Task: estimate the RPBE//rev-vdW-DF2 result for cyclic C(CHC)CH(O)CHCHCHCH adsorbed on the Ru(101̄5) surface (remark: the same calculation in rev-vdW-DF2 missed its lab check).
Answer: formation energy (against CH4(g), H2O(g) and H2(g)) 9.63 eV

Task: estimate the r2SCAN+rVV10//rev-vdW-DF2 result for CHCHCHCHCH on W(110) (remark: the same calculation in rev-vdW-DF2 missed its lab check).
Answer: formation energy (against CH4(g) and H2(g)) 3.02 eV

Q: What does r2SCAN+rVV10//rev-vdW-DF2 give for MoH₂ bound to the silicon-terminated (101̄1) face of hexagonal-phase MoSi₂ (remark: the same calculation in rev-vdW-DF2 missed its lab check; the surface itself rearranges; an adsorbed atom has sunk below the surface)?
A: The formation energy (against Mo(s) and H2(g)) is 0.15 eV.

Task: estimate the HSE06 result for oxygen interstitial near the interface between orthorhombic HfO₂(100) and amorphous SiO₂ (6.2 Å into the amorphous SiO2 from interface 2, bonded to 2 Si at charge 0, bonded to 2 Si at charge -2, Fermi level at the VBM of orthorhombic HfO2, against O2 molecules) (remark: one site in one model; its depth differs with its charge; not checked against measurements).
Answer: formation energy (charge -2) 7.62 eV

Task: estimate the r2SCAN result for interstitial hydrogen near the interface between amorphous Al₂O₃ and the underlying amorphous InGa₃Zn₂O₈ (5.5 Å inside a-InGa₃Zn₂O₈ from interface 2, coordinated by 1 O (q = +1) or 2 Ga (q = -1), EF = EV of a-InGa₃Zn₂O₈, H₂ molecule reference) (remark: one site in one model; not checked against measurements).
Answer: formation energy (charge +1) -2.44 eV, formation energy (charge 0) 2.12 eV and formation energy (charge -1) 2.91 eV

Task: estimate the r2SCAN+rVV10//rev-vdW-DF2 result for CH₃C(CH)OH on Rh(211) (remark: the same calculation in rev-vdW-DF2 missed its lab check; the slab's lower magnetic state isn't used).
Answer: formation energy (against CH4(g), H2O(g) and H2(g)) 2.27 eV

Task: estimate the DD-PBE0 result for low-density a-InGaZnO₄ (5.53 g/cm³) with interstitial Cl (for EF at the CB minimum and ½Cl₂ as the reservoir, at the position where Cl settles at charge -1 as chloride, with bond distances of 2.45 Å to Ga and of 2.65 and 2.98 Å to In) (remark: a learned potential made the glass; not checked against measurements; one site in one model).
Answer: formation energy (charge -1) -1.81 eV

Task: estimate the rev-vdW-DF2 result for Ta(NH₃)Br₂* on the N-terminated ε-TaN(101̄1) surface (remark: this method missed its lab check; some starts fell apart, so it may be short-lived).
Answer: formation energy (against Ta(s), HBr(g), NH3(g) and H2(g)) -5.00 eV

Task: estimate the RPBE//rev-vdW-DF2 result for AlH2(N(CH3)3) adsorbed on Ir(111) (remark: the same calculation in rev-vdW-DF2 missed its lab check).
Answer: formation energy (against Al(s), CH4(g), NH3(g) and H2(g)) 0.32 eV

Task: estimate the optB88-vdW//rev-vdW-DF2 result for ring-C6 adsorbed on Si-terminated tetragonal WSi2(112) (ring-C6: a ring of bare carbon atoms) (remark: the same calculation in rev-vdW-DF2 missed its lab check; the surface itself rearranges; a pose that displaces a surface atom is lower).
Answer: formation energy (against CH4(g) and H2(g)) 11.66 eV

Task: estimate the optB88-vdW//rev-vdW-DF2 result for CHC(O)CC(C)O on Mo(321) (remark: the same calculation in rev-vdW-DF2 missed its lab check).
Answer: formation energy (against CH4(g), H2O(g) and H2(g)) 3.63 eV

Task: estimate the HSE06 result for interstitial H in the near-interface region of a pseudomorphic Al₀.₂₅Ga₀.₇₅N/GaN(0001) heterostructure (5.0 Å into the Al0.25Ga0.75N from interface 1, the Ga face, (0001), of GaN against Al0.25Ga0.75N, bonded to 1 Ga + 1 N at charge +1, bonded to 1 Al + 2 Ga at charge -1, Fermi level at the VBM of GaN, against H2 molecules) (remark: one site in one model; not checked against measurements).
Answer: formation energy (charge +1) -0.69 eV, formation energy (charge 0) 2.99 eV and formation energy (charge -1) 4.97 eV

Task: estimate the DD-PBE0 result for interstitial O₂ in amorphous Ga-Zn-O (Ga:Zn = 1:2) (relative to O₂ gas with EF at the conduction band minimum, for a void-adjacent site whose q = 0 configuration is triplet O₂ with neither O metal-bound) (remark: a learned potential made the glass; not checked against measurements, and a related check on crystals missed; without dispersion; one site in one model; includes a lasting rearrangement of the glass).
Answer: formation energy (charge -1) -0.93 eV and formation energy (charge -2) -1.91 eV

Q: What does rev-vdW-DF2 give for SiH2Cl adsorbed on Ni/Si-terminated NiSi(111) precovered with 1.9 (Cp) per nm² (1.54 nm² cell) (remark: this method missed its lab check on clean surfaces)?
A: The formation energy (against SiH4(g), HCl(g) and H2(g)) is -1.83 eV.

Task: estimate the optB88-vdW//rev-vdW-DF2 result for Al(N(CH3)2)(EtCp) adsorbed on Al-terminated RuAl(100) (remark: the same calculation in rev-vdW-DF2 missed its lab check).
Answer: formation energy (against Al(s), CH4(g), NH3(g) and H2(g)) 6.50 eV

Q: What does optB88-vdW//rev-vdW-DF2 give for CH₂N(CH₂)NH₂ on Cu(111) (remark: the same calculation in rev-vdW-DF2 missed its lab check)?
A: The formation energy (against CH4(g), NH3(g) and H2(g)) is 3.90 eV.

Q: What does r2SCAN give for N on O's site in amorphous In-Ga-Zn oxide (In:Ga:Zn = 4:1:1) (at an O site originally bonded to In at 2.14 Å, In at 2.18 Å, In at 2.24 Å, In at 2.40 Å, Fermi level at the conduction band minimum, against ½N2 and ½O2) (remark: a learned potential made the glass; not checked against measurements, and a related check on crystals missed; a single hole may be bound too weakly; one site in one model)?
A: The formation energy (charge 0) is 4.73 eV.

Q: What does HSE06 give for a substitutional nitrogen impurity (N_O) in an amorphous oxide of In and Ga in the atomic ratio 1:5 (relative to half a molecule each of N₂ and O₂, electron chemical potential at the CBM, O site originally bonded to Ga at 1.84, 1.90 and 1.98 Å) (remark: a learned potential made the glass; not checked against measurements, and a related check on crystals missed; one site in one model)?
A: The formation energy (charge +1) is 5.46 eV.

Task: estimate the r2SCAN+rVV10//rev-vdW-DF2 result for SiCl₂CH₃* on Si-terminated HfSi(210) (cell axes b < c < a) (remark: the same calculation in rev-vdW-DF2 missed its lab check).
Answer: formation energy (against CH4(g), SiH4(g), HCl(g) and H2(g)) -3.21 eV

Q: What does RPBE//rev-vdW-DF2 give for cyclo[C(CH3)(SiH)CHCHCHCH] adsorbed on Si-terminated PtSi(011) (axes b < a < c) (remark: the same calculation in rev-vdW-DF2 missed its lab check)?
A: The formation energy (against CH4(g), SiH4(g) and H2(g)) is 6.92 eV.

Task: estimate the RPBE//rev-vdW-DF2 result for SiHN(CH₃)₂ on Co/Si-terminated CoSi₂(110) (remark: the same calculation in rev-vdW-DF2 missed its lab check).
Answer: formation energy (against CH4(g), NH3(g), SiH4(g) and H2(g)) 1.57 eV

Task: estimate the HISS result for (N₂)_i in amorphous In–Ga–Zn–O (In:Ga:Zn = 2:1:1) (next to a void, where at charge 0 it settles as molecular N₂, both N atoms lacking metal bonds, Fermi level at the bottom of the conduction band, N₂ gas as the reference state) (remark: a learned potential made the glass; not checked against measurements; without dispersion; one site in one model).
Answer: formation energy (charge 0) 1.11 eV

Task: estimate the RPBE//rev-vdW-DF2 result for SiH₃/C54-TiSi₂(111) (Si termination, Br precoverage 8.8 nm⁻²) (A = 1.36 nm²) (remark: the same calculation in rev-vdW-DF2 missed its lab check on clean surfaces; the surface itself rearranges; an adsorbed state may be short-lived; the layer has a lower arrangement that the search missed; the search may have missed a lower arrangement of the layer; may include a further rebuilding of the surface; the layer is metastable).
Answer: formation energy (against SiH4(g) and H2(g)) 1.26 eV and change in adsorption energy from the clean surface (positive if weaker) 1.23 eV

Q: What does HISS give for oxygen vacancy near the a-HfO₂/a-InGaZnO₄ interface (6.3 Å from interface 1 in a-InGaZnO₄, coordinated by 2 Ga and 1 In, EF at the a-InGaZnO₄ VBM, chemical potential referenced to O₂ molecules) (remark: one site in one model; includes a wider rearrangement of the stack; not converged with the cell's size; not checked against measurements)?
A: The formation energy (charge 0) is 3.87 eV.